Within r²SCAN, SrOs4Sb12 in Im-3 is found to have a DOS at E_F with SOC of 0.74 per eV per atom.
Within r²SCAN, Ca5Pd4Zn in P4/mmm is found to have an interband ε_2 at 0.5 eV of 33, an interband ε_2 at 0.75 eV of 56, an interband ε_2 at 1 eV of 62, an interband ε_2 at 1.25 eV of 34, an interband ε_2 at 1.5 eV of 15 and an interband ε_2 at 2 eV of 6.4.
Ni5Si in C2/m was studied in r²SCAN, where its shear modulus μ equals 91.0 GPa, its Young's modulus of elasticity equals 241 GPa, its Poisson's ratio ν equals 0.32, its density ρ equals 8.52 g/cm³, its bulk modulus (K) equals 229 GPa and its A^U equals 1.3.
Mn2ZrSnO6 in R3 was studied in r²SCAN+U, where its hole effective mass m_h* in the (001) plane equals 11 mₑ and its effective hole mass along the crystallographic c axis equals 4.1 mₑ.
Sc3Ni2PdSn3 in P-62m was studied in r²SCAN, where its number of 5s electrons per tin atom in filled states equals 1.4, its Sn 5s-band center vs. E_F (occupied states) equals -8.23 eV, its number of 5p electrons per tin atom in filled states equals 3.1 and its Sn 5p-band center vs. E_F (occupied states) equals -3.30 eV.
Sc2Ni3Ge in R-3m was studied in r²SCAN, where its density of states at the Fermi level equals 0.50 per eV per atom.
Within r²SCAN, SrLaPdAu in Amm2 is found to have a R at λ = 450 nm of 45 %, a R at λ = 550 nm of 46 %, a R at λ = 633 nm of 44 % and a R at λ = 650 nm of 44 %.
Within r²SCAN+U+rVV10, Cs2Tl2MnCl6 in C2/m is found to have a Bader partial charge averaged over Cs sites of 0.86 e, a Bader partial charge averaged over Tl sites of 0.72 e, a Bader partial charge averaged over Mn sites of 1.46 e and a Bader partial charge averaged over Cl sites of -0.77 e.
Within r²SCAN+rVV10, C9H12ClN3O4 in P-1 is found to have an E_form of -0.34 eV atom⁻¹.
TaMo5 in C2/m was studied in r²SCAN, where its R at λ = 450 nm equals 59 %, its R at λ = 550 nm equals 58 %, its R at λ = 633 nm equals 60 % and its R at λ = 650 nm equals 61 %.
Rb4Y3ScTe8 in R-3m was studied in r²SCAN+rVV10, where its Bader partial charge averaged over Rb sites equals 0.77 e, its Bader partial charge averaged over Y sites equals 1.88 e, its Bader partial charge averaged over Sc sites equals 1.74 e and its Bader partial charge averaged over Te sites equals -1.31 e.
Tb2Ni2Sn in P4/mbm was studied in r²SCAN, where its density of states at the Fermi level equals 0.55 per eV per atom.